{"formula": "orthorhombic Nb4PdAg", "sg": "Cmmm, orthorhombic", "xc": "HSE06", "remark": "without LO-TO splitting", "top optical phonon [cm⁻¹]": 264}
{"formula": "orthorhombic TeO3", "sg": "Pnnm, orthorhombic", "xc": "rVV10", "remark": "without LO-TO splitting", "top optical phonon [cm⁻¹]": 724}
{"formula": "Ag3TeF", "sg": "R3", "xc": "SevenNet-0 (machine-learned potential)", "remark": "without LO-TO splitting", "top optical phonon [cm⁻¹]": 219}
{"formula": "cubic NiPt3Al8", "sg": "Pm-3m, cubic", "xc": "PBEsol", "remark": "without LO-TO splitting", "top optical phonon [cm⁻¹]": 341}
{"formula": "rhombohedral Cd6ZnSe3Te4", "sg": "R3m, rhombohedral", "xc": "r2SCAN", "remark": "without LO-TO splitting", "top optical phonon [cm⁻¹]": 216}
{"formula": "trigonal GeBi4Te7", "sg": "P-3m1, trigonal", "case": "+1.5% shear strain between [1-100] and [0001]", "xc": "r²SCAN+rVV10", "remark": "without LO-TO splitting", "top optical phonon [cm⁻¹]": 152}
{"formula": "tetragonal B7NP6", "sg": "I-4m2, tetragonal", "case": "-1.2% uniaxial strain along [001]", "xc": "PBEsol", "remark": "without LO-TO splitting", "top optical phonon [cm⁻¹]": 865}
{"formula": "orthorhombic Al2NP", "sg": "Pmc21, orthorhombic", "case": "-3% biaxial strain in the (010) plane", "xc": "r2SCAN", "remark": "without LO-TO splitting", "top optical phonon [cm⁻¹]": 710}